Simulation summary

According to SCAN, Zr3TiS8 (R-3m) (remark: doubtful: it includes the strain energy of another functional's geometry) has a TiS2–ZrS2 mixing energy (Fd-3m endmembers as reference) of 11.15 meV atom⁻¹. At the WC level, ordered Zr0.5Ti0.5S2 (Imma) (remark: doubtful: it includes the strain energy of another functional's geometry) shows a TiS2–ZrS2 mixing energy (Fd-3m endmembers as reference) of 10.65 meV atom⁻¹.